r2SCAN ΔSCF on r2SCAN+rVV10 geometries gives a C atom (in C4F3; bonded to C and F, and to O of the surface; C-C 1.34 Å, C-F 1.36 Å, C-surface O 1.26 Å) of reacted hexafluorobutadiene (split into 3 × F (on La) and C4F3 (on La and O)) on clean h-La2O3(0001) surface (adsorbate coverage of 0.83 per nm²) (remark: not checked against measurements; other products may be lower) an initial-state contribution to the C 1s core-level shift relative to C bonded to 2 F and C in gas-phase C4F6 of -1.11 eV.